Simulation summary

With HSE06 hybrid DFT, we obtain for BeCu2GeS4 (Ama2) a median energy of the optical transitions of 6.968 eV and an energy relative to the I-4 order of 38.34 meV/atom.